According to r²SCAN+rVV10, the reaction F* + HfCl4 → Cl* + HfFCl3 on a-HfO₂ with 6.7 F/nm² (1.19 nm² supercell) (remark: this method missed its lab check on barriers; one patch of a glass that a learned potential made; the saddle may be that of another motion; the slab has a lower form) has a transition-state energy relative to the separated reactants of -1.13 eV.
According to r²SCAN+rVV10, the reaction [C4H9S]* + RuCpEt(CO)2 → [C4H9S]Ru(C5H5)Et(CO)* + CO (RuCpEt(CO)2 = dicarbonyl(cyclopentadienyl)(ethyl)ruthenium) at a full inhibitor layer of butanethiol (bound by BuSH → C4H9S* + ½ H2; 5.6 per nm²) on bare TiN(100) (1.78 nm² cell) (remark: not checked against measurements; from a constrained structure, not a true saddle; the reference layer relaxed to a lower form) has a transition-state energy relative to the separated reactants of 4.92 eV.